Calculated properties

| Formula | Method | Valence band offset ΔEv (positive if lower in the second layer) [eV] | Theoretical band gap Eg of the first layer [eV] | Theoretical band gap Eg of the second layer [eV] |
|---|---|---|---|---|
| ZnTe0.6875S0.3125/InP heterojunction, (110) orientation, at the in-plane lattice constant of InP | HSE06 + SOC | 0.196 | 1.724 | 1.384 |